First-principles data

We ran r²SCAN + transition-state theory on interstitial hydrogen in amorphous indium tantalum oxide (In:Ta = 5:1) (mean over sites) (remark: a learned potential made the glass; not checked against measurements; leaves out hops that are too fast for the theory, which lowers the mean) and found that its log10 proton hopping rate [s⁻¹], lowest-Ea jump to a neighboring O, charge +1, 400 °C is 8.5.

We ran DD-PBE0 + transition-state theory with r²SCAN prefactors on an O vacancy in amorphous InGaZnO4 of low density (5.24 g/cm³) (mean over sites) (remark: a learned potential made the glass; not checked against measurements) and found that its log10 of the vacancy hop rate (s⁻¹), lowest-barrier hop, charge state +2, 100 °C is 2.6 and its log10 of the vacancy hop rate (s⁻¹), lowest-barrier hop, charge state +2, 250 °C is 5.6.

When H_i defect in amorphous In-Ga-Mg oxide, cation ratio In:Ga:Mg = 1:1:1 (mean over sites) is calculated with HSE06 + transition-state theory with r²SCAN prefactors (remark: a learned potential made the glass; not checked against measurements), the log10 proton hopping rate [s⁻¹], lowest-Ea jump to a neighboring O, charge +1, 100 °C is 4.4, the log10 proton hopping rate [s⁻¹], lowest-Ea jump to a neighboring O, charge +1, 250 °C is 6.8 and the log10 proton hopping rate [s⁻¹], lowest-Ea jump to a neighboring O, charge +1, 400 °C is 8.2.

We ran r²SCAN + transition-state theory on an interstitial N2 molecule in amorphous Ga-Zn oxide (Ga:Zn = 2:1) (mean over sites beside voids) (remark: a learned potential made the glass; not checked against measurements; a lower hop is often missed; one hop doesn't show how mobile it is) and found that its log10 of the hop frequency (s⁻¹) of N₂ over its lowest migration barrier at 100 °C, q = 0 is -6.0, its log10 of the hop frequency (s⁻¹) of N₂ over its lowest migration barrier at 250 °C, q = 0 is -0.8 and its log10 of the hop frequency (s⁻¹) of N₂ over its lowest migration barrier at 400 °C, q = 0 is 2.1.

When interstitial oxygen in amorphous indium gallium oxide (In:Ga = 1:5) (mean over sites) is calculated with HISS + transition-state theory with r²SCAN prefactors (remark: a learned potential made the glass; not checked against measurements; a lower hop is often missed), the log10 k_hop for the excess oxide ion by its lowest-barrier hop, k in s⁻¹, q = -2, 100 °C is -0.1, the log10 k_hop for the excess oxide ion by its lowest-barrier hop, k in s⁻¹, q = -2, 250 °C is 3.8 and the log10 k_hop for the excess oxide ion by its lowest-barrier hop, k in s⁻¹, q = -2, 400 °C is 5.9.

When H_i defect in amorphous In-Ga-Zn oxide, cation ratio In:Ga:Zn = 10:1:1 (mean over sites) is calculated with r²SCAN + transition-state theory (remark: a learned potential made the glass; not checked against measurements; in r2SCAN it would probably ionise first at some sites), the common logarithm of the jump frequency in s⁻¹ for the lowest-barrier H migration step among metal cations, charge state -1, at 100 °C is 2.0.

When H_i defect in amorphous In-Ga-Zn oxide, cation ratio In:Ga:Zn = 2:1:2 (mean over sites) is calculated with DD-PBE0 + transition-state theory with r²SCAN prefactors (remark: a learned potential made the glass; not checked against measurements; leaves out hops that are too fast for the theory, which lowers the mean), the log10 proton hopping rate [s⁻¹], lowest-Ea jump to a neighboring O, charge +1, 400 °C is 7.7.

We ran HSE06 (relaxed in HSE06) + transition-state theory with r²SCAN prefactors on the O-site F dopant in amorphous InGaZnO (In/Ga/Zn = 1/4/1) (mean over sites) (remark: a learned potential made the glass; not checked against measurements; a lower hop is often missed; one hop doesn't show how mobile it is) and found that its log₁₀ of the minimum-barrier F site-to-site hop rate (per s), charge +1, at 100 °C is -8.7, its log₁₀ of the minimum-barrier F site-to-site hop rate (per s), charge +1, at 250 °C is -2.6 and its log₁₀ of the minimum-barrier F site-to-site hop rate (per s), charge +1, at 400 °C is 0.8.

When interstitial O in amorphous In-Ga-Zn oxide (In:Ga:Zn = 2:1:3) (mean over sites) is calculated with HISS + transition-state theory with r²SCAN prefactors (remark: a learned potential made the glass; not checked against measurements; it may sooner change its charge at some sites; a lower hop is often missed), the log10 k_hop for the excess oxide ion by its lowest-barrier hop, k in s⁻¹, q = -2, 100 °C is -0.9, the log10 k_hop for the excess oxide ion by its lowest-barrier hop, k in s⁻¹, q = -2, 250 °C is 3.1 and the log10 k_hop for the excess oxide ion by its lowest-barrier hop, k in s⁻¹, q = -2, 400 °C is 5.3.

We ran r²SCAN + transition-state theory on V_O defect in amorphous In-Ga-Zn oxide, In/Ga/Zn = 1/2/1 (mean over sites) (remark: a learned potential made the glass; not checked against measurements) and found that its log10 of the vacancy hop rate (s⁻¹), lowest-barrier hop, charge state +2, 100 °C is 5.0.

When an O vacancy holding two H in amorphous In-Ga-Zn oxide (In:Ga:Zn = 4:2:3) (mean over sites) is calculated with DD-PBE0 + transition-state theory with r²SCAN prefactors (remark: a learned potential made the glass; not checked against measurements; in r2SCAN it would probably ionise first at some sites; leaves out hops that are too fast for the theory, which lowers the mean), the common logarithm of the jump frequency in s⁻¹ for the lowest-barrier H migration step among metal cations, charge state 0, at 400 °C is 7.7.

We ran HISS + transition-state theory with r²SCAN prefactors on F-doped amorphous Ga-Zn-O (one F_O, Ga:Zn = 1:2) (mean over sites) (remark: a learned potential made the glass; not checked against measurements; a lower hop is often missed; one hop doesn't show how mobile it is) and found that its log₁₀ of the minimum-barrier F site-to-site hop rate (per s), charge +1, at 100 °C is -11.6, its log₁₀ of the minimum-barrier F site-to-site hop rate (per s), charge +1, at 250 °C is -4.5 and its log₁₀ of the minimum-barrier F site-to-site hop rate (per s), charge +1, at 400 °C is -0.5.

When interstitial hydrogen in amorphous indium germanium oxide (In:Ge = 5:1) (mean over sites) is calculated with DD-PBE0 + transition-state theory with r²SCAN prefactors (remark: a learned potential made the glass; not checked against measurements; leaves out hops that are too fast for the theory, which lowers the mean), the log10 proton hopping rate [s⁻¹], lowest-Ea jump to a neighboring O, charge +1, 400 °C is 8.6.

We ran HISS + transition-state theory with r²SCAN prefactors on an interstitial N2 molecule in amorphous In-Zn oxide (In:Zn = 1:1) (mean over sites beside voids) (remark: a learned potential made the glass; not checked against measurements; a lower hop is often missed; one hop doesn't show how mobile it is) and found that its log10 of the hop frequency (s⁻¹) of N₂ over its lowest migration barrier at 100 °C, q = 0 is -9.0, its log10 of the hop frequency (s⁻¹) of N₂ over its lowest migration barrier at 250 °C, q = 0 is -2.6 and its log10 of the hop frequency (s⁻¹) of N₂ over its lowest migration barrier at 400 °C, q = 0 is 0.9.